At the GGA-PBEsol level, Hf replacing Lu in MgAgAs-type LuNiSb (1 out of 8) shows a substitution energy of 0.69 eV.

According to SevenNet-l3i5 (machine-learned potential), In replacing Si in C<sub>3</sub>Si (space group P3m1) (1 out of 9) has a substitution energy of 3.96 eV.

According to MACE-MPA-0 (machine-learned potential), O substituting for N in InGaNAs (space group R3m) (1 in 7) has a substitution energy of -2.76 eV.

At the revTPSS level, Br replacing Te in rocksalt lead telluride (1 out of 16) (remark: doubtful: it includes the strain energy of another functional's geometry) shows a substitution energy of -0.28 eV.

At the MACE-MPA-0 (machine-learned potential) level, Pt substituting for Ni in Ni3C (space group R-3c) (1 in 24) shows a substitution energy of 0.46 eV.

According to MACE-MPA-0+D3(BJ) (machine-learned potential), Cl substituting for O in α-PtO2 (space group P-3m1) (1 in 18) has a substitution energy of 1.15 eV.

According to RPBE, Bi replacing Sr in strontium titanate (space group P4/mmm) ((001)-oriented, in-plane biaxial strain of +1%, 1 of 6 sites doped) (remark: doubtful: it includes the strain energy of another functional's geometry) has a substitution energy of 5.56 eV.

According to GGA-PBEsol, Sb replacing Ge (site 1 of 3) in SiGe (space group P3m1) (1 out of 12) (remark: doubtful) has a substitution energy of 0.95 eV.